Computed values

I in place of one Ir atom 2.3 Å below the Al/Ir-terminated IrAl(110) surface by rev-vdW-DF2 -> height of I above the clean surface's top atoms -1.74 Å, displacement of I from the lattice site 0.60 Å, distance from I to the nearest Ir 2.67 Å, distance from I to the nearest Al 2.80 Å, Bader charge of I -0.35 e, largest displacement of a host atom 0.64 Å
I_Mo defect at a depth of 4.6 Å in Mo/Si-terminated tetragonal MoSi2(110) by rev-vdW-DF2 -> height of I above the clean surface's top atoms -3.87 Å, displacement of I from the lattice site 0.78 Å, distance from I to the nearest Si 2.61 Å, distance from I to the nearest Mo 2.77 Å, Bader charge of I -0.37 e, largest displacement of a host atom 0.78 Å
one I atom filling a single Si vacancy 3.8 Å beneath the Co/Si-terminated (110) facet of CoSi2 by rev-vdW-DF2 -> height of I above the clean surface's top atoms -3.71 Å, displacement of I from the lattice site 0.11 Å, distance from I to the nearest Co 2.38 Å, distance from I to the nearest Si 2.80 Å, Bader charge of I 0.00 e, largest displacement of a host atom 0.28 Å
one I atom filling a single Si vacancy 2.5 Å beneath the Ni/Si-terminated (111) facet of NiSi, shortest axis b, longest axis c by rev-vdW-DF2 -> height of I above the clean surface's top atoms -2.28 Å, displacement of I from the lattice site 0.23 Å, distance from I to the nearest Ni 2.48 Å, distance from I to the nearest Si 2.94 Å, Bader charge of I 0.05 e, largest displacement of a host atom 0.44 Å
(100) face of copper with one iodine atom incorporated substitutionally in its first atomic layer, I moves off-site on relaxation by rev-vdW-DF2 (remark: metastable, as the impurity lies lower away from the site) -> height of I above the clean surface's top atoms 1.45 Å, displacement of I from the lattice site 1.45 Å, distance from I to the nearest Cu 2.87 Å, Bader charge of I -0.29 e, largest displacement of a host atom 0.07 Å
I in place of one Co atom in the top plane of the ferromagnetic Co(0001) surface, I moves off-site on relaxation by rev-vdW-DF2 -> height of I above the clean surface's top atoms 1.44 Å, displacement of I from the lattice site 1.44 Å, distance from I to the nearest Co 2.86 Å, Bader charge of I -0.26 e, change in the slab's magnetic moment -1.2 μB, largest displacement of a host atom 0.03 Å
I-substituted IrSi(011) (Si-terminated, one Si → I, site depth 4.5 Å), shortest axis b, longest axis c by rev-vdW-DF2 (remark: a whole plane shifted sideways, so it may depend on the slab's size) -> height of I above the clean surface's top atoms -4.41 Å, displacement of I from the lattice site 0.39 Å, distance from I to the nearest Ir 2.59 Å, distance from I to the nearest Si 3.03 Å, Bader charge of I 0.36 e, largest displacement of a host atom 0.62 Å
substitutional I on the Si site 3.1 Å below the Ni-terminated δ-Ni2Si(100) surface, shortest axis b, longest axis c by rev-vdW-DF2 (remark: metastable, as a structure with a displaced host atom lies lower) -> height of I above the clean surface's top atoms -2.91 Å, displacement of I from the lattice site 0.17 Å, distance from I to the nearest Ni 2.42 Å, Bader charge of I 0.03 e, largest displacement of a host atom 0.41 Å